First-principles data

Task: estimate the r²SCAN+rVV10 result for C16H15NO3 [P-1].
Answer: electron mass (at 7° from [110]) 15 m_e and electron mass (at 8° from the normal to the ab plane) 24 m_e

Q: What does DFT (r2SCAN) give for Ba$_3$Cu$_{11}$ [Immm]?
A: The colour CIELAB (L*) is 80, the colour CIELAB (a*) is 0.00, the colour CIELAB (b*) is 6 and the colour CIELAB (C*) is 6.

Task: estimate the r²SCAN+U result for SrLa3NiCoO8 [Pm].
Answer: volume 13.3 Å³ per atom

Q: What does r²SCAN+rVV10 give for La4Bi2N2S [C2/m]?
A: The reflectance (450 nm) is 36 %, the reflectance (550 nm) is 34 %, the reflectance (633 nm) is 30 % and the reflectance (650 nm) is 29 %.